Calculated properties

r2SCAN+rVV10 run on Ga2Ca6As2Se5 (P6_3/mmc) finished: volume = 24.7 Å³/atom
r²SCAN run on Ga2Be4Th5Ge2Si3 (P-6m2), (0001) face finished: work function = 4.39 eV